Computed values

1. gaseous GeCl3(OiPr), name: trichloro(isopropoxy)germane: ωB97X-D3(BJ) shortest centre–ligand Ge–Cl bond distance 2.104 angstrom, maximum centre-to-ligand Ge–Cl distance 2.121 angstrom, Ge-O internuclear distance 1.735 angstrom, narrowest Cl–Ge–Cl angle 107 degrees, largest ∠Cl–Ge–Cl 110 degrees, θ_min(Cl–Ge–O) 108 degrees